First-principles data

Sr2CoTeO6 in P-1, triclinic was studied in r2SCAN+U, where its mean Bader basin volume (Sr) equals 15.8 Å³, its mean Bader basin volume (Co) equals 8.8 Å³, its mean Bader basin volume (Te) equals 8.2 Å³ and its mean Bader basin volume (O) equals 12.9 Å³.
Mg6GaBi in Amm2, orthorhombic was studied in r2SCAN, where its nearest neighbours (Mg–Ga) equals 2.93 Å, its nearest neighbours (Mg–Mg) equals 3.03 Å and its nearest neighbours (Mg–Bi) equals 3.10 Å.